First-principles data

| crystal | symmetry | case | method | D(E) averaged from about 0.4 eV below to about 0.4 eV above EF [states/eV per atom] |
|---|---|---|---|---|
| UReB3 | P63/mmc | La substituting for U, 1 in 6 | DFT (PBEsol) | 0.522 |
| NbMo2Se4Te2 | - | 2D sheet | r²SCAN+SOC | 0.472 |